Simulation summary

Formula  Space group  Case  measured  Functional  Remark  Result
half-Heusler LuPtBi  F-43m  -  -  SevenNet-0 (machine-learned potential)  -  volume 24.8 Å³/atom
monoclinic iron cobalt boride (Fe<sub>3</sub>CoB<sub>4</sub>)  Pm, no. 6  +2% uniaxial strain along [001], other dimensions held  -  DFT-PBE  -  net moment 0.45 μB/atom
orthorhombic SiSn  Pmma, no. 51  -  -  DFT-HSE06  -  calculated band gap 0.20 eV
orthorhombic zirconium hafnium oxide (ZrHf<sub>3</sub>O<sub>8</sub>)  C222, no. 21  -  -  rSCAN  doubtful: it includes the strain energy of another functional's geometry  energy of formation -3.77 eV/atom
LaCo3Pb2  P6/mmm  at 3 GPa  -  DFT-PBEsol  -  volume 18.1 Å³/atom
AlN  Fm-3m  -  AlN (wurtzite, P63mc): band gap 6.23 eV (direct)  DFT-PBEsol  -  calculated band gap 4.45 eV
tetragonal Ba<sub>2</sub>GeMoO<sub>6</sub>  P4/mmm, no. 123  -  -  DFT-r2SCAN  doubtful: it includes the strain energy of another functional's geometry  energy of formation -2.45 eV/atom
trigonal intermetallic Co<sub>3</sub>PdMn<sub>2</sub>  P3m1, no. 156  -  -  PET-OMat-S (machine-learned potential)  -  volume 11.9 Å³/atom
tetragonal barium lithium scandium oxide (Ba<sub>2</sub>LiScO<sub>4</sub>)  P4/mmm, no. 123  +0.5% biaxial strain in the (001) plane  -  MACE-MPA-0 (machine-learned potential)  -  energy relative to the unstrained cell 0.466 meV/atom; mean in-plane stress, positive in tension 0.836 GPa
hexagonal FeGe  P6/mmm  no spin  -  DFT-PBEsol  doubtful  density of states within about 0.4 eV of the Fermi level 1.564 states/eV per atom
tetragonal Mg<sub>4</sub>CBr<sub>4</sub>  I4/mmm, no. 139  -  -  PET-OMat-S (machine-learned potential)  -  volume 20.2 Å³/atom
tetragonal strontium hafnium titanium oxide (Sr<sub>3</sub>HfTiO<sub>7</sub>)  I4mm, no. 107  -  -  DFT-r2SCAN  -  volume 13.8 Å³/atom
In4Ga4SSe7  Pm  +1.2% uniaxial strain along [010]  -  PBE+D3(BJ)  -  volume 26.7 Å³/atom
trigonal AsBNP  P3m1, no. 156  -  -  DFT-r2SCAN  -  energy of formation 0.28 eV/atom
rhombohedral intermetallic NiCuAl<sub>2</sub>  R3m, no. 160  -  -  DFT-r2SCAN  -  density of states within about 0.2 eV of the Fermi level 0.430 states/eV per atom
trigonal Pt<sub>3</sub>TeSe<sub>5</sub>  P31m, no. 157  +1.5% uniaxial strain along [11-20]  -  rev-vdW-DF2  -  volume 21.5 Å³/atom